Simulation summary

- scheelite-type ZrSiO4: DD-RSH-CAM calculated largest energy gap near the Fermi level 7.351 eV, calculated energy of the lowest unoccupied state relative to the highest occupied state 7.351 eV [experiment: ZrSiO4 (body-centred tetragonal, I41/amd): band gap 6.5 eV (approximate experimental value)]
- Sc4AgCu in P4/mmm, (110) slab, thickness t = 4.6 Å: PBEsol work function Φ 3.2 eV
- ZrCoNiZn in F-43m: r2SCAN density of states within about 0.4 eV of the Fermi energy 0.707 states/eV per atom
- HfVS2Se2 in Pm, sheet, layer count 1: rVV10 formation enthalpy -1.0 eV/atom